First-principles data

wurtzite AlN in P63mc, Sc substituting for Al, 1 in 18
functional: PBEsol
remark: doubtful
energy of substitution: 0.09 eV

1T-hafnium disulfide, Cl<sub>S</sub>, site fraction 1/18
functional: rev-vdW-DF2
energy of substitution: -0.16 eV

monoclinic InGaPAs in Cm, Si<sub>P</sub> (next to 3 Ga and 1 In), site fraction 1/8
functional: PBE
energy of substitution: 1.30 eV

trigonal Ta<sub>2</sub>TiC<sub>3</sub> in P-3m1, S<sub>C</sub> (next to 6 Ta), site fraction 1/12
functional: PBEsol
energy of substitution: 1.55 eV